Computed values

According to r²SCAN, tellurium on the iodine site (1-fold site) in RbC2N2I3 in Pmmn (site fraction 1/12) has a total magnetization of the cell of 1 Bohr magnetons and a highest spin moment of any atom of 0.195 Bohr magnetons.
According to PBEsol, MoCo3Al2 in P4/mmm has a V/N of 11.6 Å³ per atom.
At the MACE-MPA-0 (machine-learned potential) level, Ag2Sn2SiGeSe8 in C2 shows a formation energy of -0.29 eV atom⁻¹.
At the r²SCAN level, tungsten on the niobium site in NbB3 in C2/c (with 25% tungsten) shows a density of states N(E) averaged over approximately EF ± 0.4 eV of 0.244 states/eV per atom.